Calculated properties

| Crystal | Symmetry | System | Functional | Remark | Result |
|---|---|---|---|---|---|
| boron nitride | F-43m | H interstitial defect neighboring a vacant B site (H_i–Va_B), charge -1, spin 1/2, about Cs symmetry, nucleus: B with 4 N at 1.53 to 1.58 Å, 1.53 Å from the atom with the most spin, mean of 2 alike | hybrid DFT (HSE06) | in a test radical the isotropic part was over 25% off the all-electron value | isotropic ¹¹B hyperfine coupling a -18.3 MHz; axial ¹¹B hyperfine coupling b (A∥ = a + 2b) 2.94 MHz |
| 4H-silicon carbide | - | Mg substitutional on Si neighboring a B substitutional on C (Mg_Si–B_C), 4H polytype, charge 0, spin 1/2, on the hexagonal site of Si and the quasi-cubic site of C, about C1 symmetry, nucleus: B with 3 Si at 1.93 Å and 1 Mg at 2.29 Å, part of the defect, 3.6 Å from the atom with the most spin | PBEsol on HSE06 geometries | this charge is never the stable one | isotropic ¹¹B hyperfine coupling a -0.98 MHz; axial ¹¹B hyperfine coupling b (A∥ = a + 2b) 3.45 MHz; quadrupole coupling eQVzz/h of ¹¹B 4.69 MHz; net spin on the atom (in its Voronoi cell) 0.035 electrons |